Computed values

With DFT (PBEsol), we obtain for a neutral B-on-Re antisite in hexagonal ReB2 [P63/mmc] (54-atom cell) a density of states within about 0.4 eV of the Fermi level of 0.214 states/eV per atom.